Simulation summary

Ge5S2Se2Te in R3m, (11-20) surface, 5.9 Å film by hybrid DFT (HSE06) -> computed band gap 1.30 eV
Na2Cu2ZrS4 in C2/m, #12 by HSE12s -> computed band gap 0.91 eV
CaAl2Te4(100) surface in I422, #97, 4.0 Å slab by hybrid DFT (HSE06) -> computed band gap 2.82 eV
Mg3La3PdIn2(10-10) surface in P-62m, #189, 6.6 Å slab by hybrid DFT (HSE06) -> computed band gap 0.00 eV